When the nitrogen-oxygen pair (N_{C}–O_{C}) in 4H-SiC (on the hexagonal site of C and the quasi-cubic site of C, net spin 1 μB at charge 0 and 0 μB at charge -1, in a metastable form at charge -1) is calculated with r²SCAN (remark: one charge is never the lowest (negative U); one charge would lose its carrier to a band; from an extrapolated curve; such barriers missed their lab check, and real ones can be far lower), the hole capture barrier E_b (classical, CCD, initial charge state q = -1) is 1.30 eV.

We ran rev-vdW-DF2 on Si2H6* dissociation to 2 SiH3* on the Si termination of Mo3Si(110), precovered with 8.9 Cl per nm² (1.35 nm² cell) (remark: not checked against measurements; an adsorbed state may be short-lived; the layer rearranges into a higher form than its reference, and a lower one may exist) and found that its ΔE_r (each adsorbed species calculated separately) is 1.38 eV.

When the dissociation of adsorbed MoO2I2 into adsorbed MoOI2 and O on H-precovered Mo(110) (10.7 H atoms per nm²) (1.12 nm² cell) is calculated with harmonic transition-state theory on RPBE//rev-vdW-DF2 (remark: may be too fast, as any rise to the separated fragments isn't counted), the log10 of the reactive sticking coefficient at 300 °C, neglecting site blocking by the layer is 0.0.

We ran optB86b-vdW on r2SCAN geometries on lanthanum diffusing by the vacancy mechanism in Ta2N [P-31m] (on Ta's site, paired with a vacancy of Ta) (remark: not checked against measurements; activation energies built on it missed their lab check) and found that its migration energy in the (001) plane is 4.27 eV, its upper limit on the migration energy for diffusion in all three dimensions is 4.56 eV and its highest transition-state energy among the impurity hops, referenced to the ground-state impurity–vacancy complex is 4.27 eV.

When the ligand transfer F* + AlCl2(CH3) → Cl* + AlFCl(CH3), which hands Cl to a top Mg atom (originally bonded to 5 F) on MgF2(110) (1.58 nm² cell) is calculated with ωB97M-V//r2SCAN+rVV10 (remark: r2SCAN+rVV10 missed its lab check on barriers; no saddle was found; the ligand ends on another atom), the E(TS) − E(adsorbed state) is 2.38 eV.

We ran PBEsol on HSE06 geometries on Mn on Ti's site in tetragonal SrTiO3 [I4/mcm] (charge 0, spin 3/2, about C1 symmetry) (remark: some of the distortion may be the host's own; its structure isn't quite that of the measured centre) and found that its N↑ − N↓ summed over all Mn atoms is 2.58 electrons, its N↑ − N↓ summed over all O atoms is 0.34 electrons, its N↑ − N↓ summed over all Sr atoms is 0.02 electrons and its N↑ − N↓ summed over all Ti atoms is 0.05 electrons.

When an O atom (bonded to 3 In and 1 Zn; 3.34 Å from the defect) at interstitial H (charge +1; as a hydroxyl; nearest metals In at 2.6 Å, In at 2.8 Å, In at 2.9 Å, In at 2.9 Å and In at 3.1 Å) in amorphous ternary oxide containing indium and zinc in a mole ratio of 5 to 1 is calculated with LAK on r2SCAN geometries (remark: such values missed their lab check; a learned potential made the glass; the sign means little, as η is near 1), the oxygen-17 quadrupolar coupling C_Q is 1.12 MHz.

We ran PBEsol on the band of the rock of CH3 bonded to N (mixed with the antisymmetric deformation of CH3 bonded to N; the highest in wavenumber of 3 such; 3 modes per cell) at the reacting site after the step Mg-O-H* + Hf(NMe2)4 → Mg-O-Hf(NMe2)3* + HNMe2 (earlier: MgCp2 binds at O-H and loses Cp as CpH, then H2O replaces the grafted group's Cp with OH, releasing CpH) on α-cristobalite SiO2(101) surface with 4.9 single silanol groups per nm² (1.6 nm² cell) (remark: such values missed their lab check in r2SCAN+rVV10; the product may have lower forms) and found that its intensity-weighted centroid of the harmonic frequencies is 1229 cm^-1.

We ran PBEsol at r2SCAN's lattice on a phosphorus substitutional on aluminum in corundum (Al2O3) (charge -2, C3 symmetry, atom: the defect's P, with 3 O as neighbours) and found that its Einstein frequency along the stiffest axis (all other atoms fixed) is 368 cm^-1.

When atomic zinc adsorbed on ruthenium (0001) with zinc preadsorbed at 15.7 atoms/nm² (1.59 nm² cell) is calculated with rev-vdW-DF2 (remark: this method missed its lab check on clean surfaces), the adsorption energy, with more negative values meaning stronger binding is -0.57 eV.

When wurtzite Al0.67Sc0.33N with Hf on 2.08% of the cation sites and C on 2.08% of the anion sites (stress-free, one quasi-random Al31Sc16HfCN47 cell, lowest unconstrained path found for polarization reversal in 48 formula units) is calculated with r²SCAN (remark: not checked against measurements), the ΔE_sw (switching barrier) is 64.7 meV per formula unit.

When Sc on Ga's site next to interstitial N in wurtzite GaN [P63mc] (in its lowest form at each charge) is calculated with DD-r2SCAN (remark: not checked against measurements), the defect relaxation volume for q = 0 is 15.7 Å^3, the dE_f/dε for biaxial strain in the (001) plane, tension positive, q = 0 is -400 meV/%, the strain derivative of the defect formation energy for uniaxial stress along [100] (tensile strain positive), charge state 0, minimum over defect orientations is -171 meV/% and the strain derivative of the defect formation energy for uniaxial stress along [100] (tensile strain positive), charge state 0, maximum over defect orientations is -64 meV/%.

We ran optB88-vdW//rev-vdW-DF2 on SiH3SiHSiH3 on Si-terminated C54 TiSi2(111) with preadsorbed CH3 (10.3 nm⁻²) (1.36 nm² cell) (remark: the same calculation in rev-vdW-DF2 missed its lab check on clean surfaces; the surface itself rearranges; the layer has a lower arrangement that the search missed; may include a further rebuilding of the surface; it binds differently on the clean surface) and found that its E_ads − E_ads(clean surface), positive if weaker is 1.58 eV.

We ran ωB97M-V/SMD//B3LYP-D4 with no outer waters on the ligand substitution [Mo(H2O)6]³⁺ + HPO4²⁻ → [Mo(HPO4)(H2O)5]⁺ + H2O in water (ligand, in any protonation state: phosphate) (remark: this method missed its lab check; the method's mean absolute error on like measurements is 9.3 log units) and found that its log10 K_assoc at T = 25 °C is 23.4 and its standard Gibbs free energy of reaction at 25 °C is -133.6 kJ/mol.

We ran HSE06 on an As vacancy near the interface of pseudomorphic Al0.25Ga0.75As on GaAs(001) (3.5 Å into the GaAs from interface 1, at a site bonded to 4 Ga) (remark: one site in one model; the defect moves or rebonds away from this site) and found that its total spin magnetisation in charge state -2 is 1 μB, its d_min(Ga–Ga) across the vacancy, q = -2 is 2.47 Å and its Hirshfeld spin on the main spin-bearing atom, Ga, q = -2 is 0.19 μB.

We ran HSE06 on the gold-carbon pair (Au_{Si}–C_{i}) in diamond cubic Si (net spin 2 μB at charge +1 and 1 μB at charge 0) (remark: the same atoms are lower as another defect; the spin is unsure; such barriers missed their lab check, and real ones can be far lower) and found that its Marcus barrier for conduction-band electron capture by the +1 charge state is 1.84 eV and its ΔE_b for h⁺ capture (Marcus), initial charge state 0 is 0.00 eV.

We ran HSE06 on Hf0.25Zr0.75O2 in the tetragonal P42/nmc structure with Sc replacing 12.5% of the cations, charge-balanced by vacancies on 3.12% of the O sites (stress-free, one quasi-random Zr21Hf7Sc4O62 cell) (remark: not checked against measurements) and found that its calculated band gap (counting any defect levels) is 5.7 eV.

We ran transition-state theory on RPBE//r2SCAN+rVV10 on the reaction F* + SiF3* → SiF4 (ligand's removal by a reducing agent's fragment; following SiF4 → SiF3* + F*; the grafted Si is bonded to three Ta of the surface) on bare Ta(110) facet (1.23 nm² cell) (remark: not checked against measurements; its electronic state is in doubt; the products lie above the transition state) and found that its base-10 logarithm of the barrier-crossing rate constant in s⁻¹ at 100 °C is 1.0, its base-10 logarithm of the barrier-crossing rate constant in s⁻¹ at 200 °C is 3.6, its base-10 logarithm of the barrier-crossing rate constant in s⁻¹ at 300 °C is 5.3 and its base-10 logarithm of the barrier-crossing rate constant in s⁻¹ at 400 °C is 6.5.

When C diffusing outward at the Al-terminated γ-phase TiAl(110) surface (indices of the four-atom cell, 1.5 C atoms/nm², from its most stable site up to 2.15 Å deep to that on the surface) is calculated with RPBE + harmonic transition-state theory on rescaled rev-vdW-DF2 geometries and vibrations (remark: not checked against measurements), the decimal logarithm of the rate constant k in reciprocal seconds at 200 °C is -10.3, the decimal logarithm of the rate constant k in reciprocal seconds at 300 °C is -6.2 and the decimal logarithm of the rate constant k in reciprocal seconds at 400 °C is -3.3.

When the reaction CH3CO* → CH2CO* + H* on Al/Ru-terminated RuAl(110) is calculated with r2SCAN+rVV10//rev-vdW-DF2 (remark: the same calculation in rev-vdW-DF2 missed its lab check; the slab's lower magnetic state isn't used), the intrinsic activation energy of the surface step, from the adsorbed reactant is 0.49 eV.

We ran HSE06 on a mercury substitutional on gallium in β-Ga2O3 [C2/m] (charge +1, spin 1, on the Ga site with 6 O at a mean 2.00 Å, about Cs symmetry, nucleus: O with 2 Ga at 1.83 Å and 1 Hg at 2.09 Å, 2.09 Å from the atom with the most spin) and found that its principal component of A(¹⁷O) with the smallest absolute value is -19.0 MHz, its oxygen-17 hyperfine interaction tensor eigenvalue with the middle absolute value is -19.5 MHz, its ¹⁷O A-tensor eigenvalue of largest magnitude is -62.3 MHz and its core contribution to the ¹⁷O Fermi contact term is 11.6 MHz.

We ran HSE06 on an iridium substitutional on zinc in wurtzite ZnO (in its lowest form at each charge) (remark: not checked against measurements) and found that its lowest principal value of the elastic dipole tensor for q = +3, E_F = E_VBM (positive = expansive) is 11.8 eV, its middle eigenvalue of the elastic dipole tensor, charge state +3, E_F at the valence band maximum (positive for lattice expansion) is 18.6 eV and its elastic dipole tensor, max. principal value (q = +3, E_F at VBM, > 0 for expansion) is 18.6 eV.

We ran r2SCAN on HSE06 geometries on F on O's site next to Ti on Zr's site in monoclinic ZrO2 [P21/c] (charge 0, spin 1/2, on the O site with 3 Zr at a mean 2.09 Å, about C1 symmetry, nucleus: O with 3 Zr at 2.15 to 2.27 Å and 1 Ti at 2.16 Å, 2.16 Å from the atom with the most spin) and found that its ¹⁷O C_Q is -0.79 MHz and its N↑ − N↓ in the atom's Voronoi cell is 0.008 electrons.

When the zinc-zinc pair (Zn_{Cu}–Zn_{Cu}) in cuprite (Cu2O) (in its lowest form at each charge) is calculated with HSEsol (remark: not checked against measurements), the relaxation volume at charge +1, Fermi level at the top of the valence band is 5.4 Å^3 and the relaxation volume ΔV_rel of the +1 charge state, Fermi energy at the conduction band edge is 9.1 Å^3.

We ran HSE06 ΔSCF on a Ga atom (bonded to 4 O at 1.82 to 1.89 Å; 3.3 Å from the defect's centre; 0.5 Å into the amorphous Al2O3 from the interface) at an O vacancy with added 2 H (charge +4; 2.5 Å into the β-Ga2O3 from the interface) in a stack of amorphous Al2O3 on the (-201) surface of β-Ga2O3 (remark: atoms' shifts narrowly missed their lab check; one small model of the interface; the glass has partly ordered; includes a wider rearrangement of the stack; atoms move off their sites; the passivant doesn't stay bonded at the defect; includes this model's interface dipole) and found that its Ga 2p core-level shift (CLS) relative to the mean line inside the defect-free β-Ga2O3 is 1.39 eV.

We ran RPBE//r2SCAN+rVV10 on the reaction Zn* + 2 F* + H2O(g) → Zn vacancy + ZnF(OH)(g) + HF(g) at a top Zn atom (originally bonded to 5 F) on ZnF2(110) slab (1.65 nm² cell) (remark: r2SCAN+rVV10 missed its lab check on which materials etch) and found that its total reaction energy per atom removed is 2.12 eV.

We ran r²SCAN on wurtzite ZnO with Y on 8.33% of the cation sites and compensating vacancies on 4.17% of the cation sites (stress-free, one quasi-random Zn42Y4O48 cell, uniform polarization reversal through the layered hexagonal structure) (remark: the same calculation in r2SCAN+rVV10 missed its lab check; real films switch at far lower fields) and found that its forward intrinsic coercive field (maximum-slope estimate from the switching path) is 16.3 MV/cm and its backward-switching intrinsic E_c, from the steepest gradient of the energy–polarization path is 17.6 MV/cm.

We ran RPBE//r2SCAN+rVV10 on the reaction Al(CH3)3(g) → Al(CH3)2* + CH3* (dissociative adsorption; Al(CH3)2 goes to the In rest atom and CH3 to the In adatom) at an adatom and the nearest rest atom (bare In and bare In) on In-adatom-stabilized clean InN(0001)-(2×2) surface (1.30 nm² cell) (remark: not checked against measurements; its electronic state is in doubt) and found that its adsorption energy prior to reaction, negative for binding is -0.07 eV and its E_rxn (product vs. separated reactants) is 0.33 eV.

We ran HISS on extra F atom at an interstitial site near the amorphous HfO2/amorphous InGaZnO4 interface (5.0 Å into the amorphous InGaZnO4 from interface 2, bonded to 1 In + 1 Zn at charge -1) (remark: one site in one model; shallow levels aren't counted) and found that its charge state stable throughout the band gap of amorphous InGaZnO4 is -1 e.

We ran HSE06 on r2SCAN+rVV10 geometries on SnSSe/SnSe2 heterobilayer (top/bottom) in AbC/BaC stacking, upper layer S-Sn-Se bottom to top (sites lettered from the bottom, anions in capitals, strained to a common lattice) (remark: not checked against measurements) and found that its calculated band gap is 1.2 eV.

We ran HSE06 on F on O's site next to Si on Hf's site in HfZrO4 [Pc] (polar orthorhombic phase, Hf and Zr in alternate (001) planes, charge 0, spin 1/2, on the O site with 2 Hf and 1 Zr at a mean 2.11 Å, about C1 symmetry, nucleus: Zr with 7 O at 2.10 to 2.29 Å, 3.3 Å from the atom with the most spin) (remark: this charge is never the stable one; the isotropic part lacks core polarization) and found that its ⁹¹Zr anisotropic hyperfine coupling constant b (A∥ = a + 2b) is -0.87 MHz.

When the gas-phase ligand exchange Ir(acac)(cod) + AlI3 → Ir(cod)I + Al(acac)I2 (acac: acetylacetonate, cod: 1,5-cyclooctadiene) is calculated with PBE0-D3(BJ)//ωB97X-D3(BJ) (remark: not checked against measurements), the H(TS) − ΣH(isolated starting reactants) at 298 K for step 2 of 2 on the singlet path is -124.0 kJ/mol.